DFT results

At the AFQMC, under hydrostatic pressure level, lime (CaO) (on the r2SCAN structure) (remark: in a supercell of 8 atoms, carried to the infinite crystal by the RPA) shows a K_0 of 114 GPa. Experiment gives it a bulk modulus of 105.9 GPa (rocksalt). According to revPBE, Si2ON2 (Cmc21) has a computed smallest direct band-gap energy E_g,dir of 4.93 eV.